Simulation summary

We ran PET-OMAD-S (machine-learned potential) on TlInB2O6 in R-3 (-3% biaxial strain in the (11-20) plane, other dimensions held) and found that its strain energy is 21.31 meV atom⁻¹ and its ⟨σ_∥⟩ (tension positive) is -11.12 GPa.
When Cu2Sb-type MnAlGe (-2.25% biaxial strain in the (001) plane) is calculated with SevenNet-l3i5 (machine-learned potential), the strain energy is 10.43 meV atom⁻¹ and the ⟨σ_∥⟩ (tension positive) is -5.113 GPa.
When Sb2Te3 in R-3c (+2% uniaxial strain along [1-100], other dimensions held) is calculated with GGA-PBEsol, the strain energy is 1.276 meV atom⁻¹ and the σ (uniaxial, tension positive) is 0.640 GPa.
We ran r2SCAN+D3(BJ) on α-SnO in P4/nmm (+2.4% shear strain between [001] and [110]) and found that its strain energy is 0.965 meV atom⁻¹ and its tangential stress is 0.748 GPa.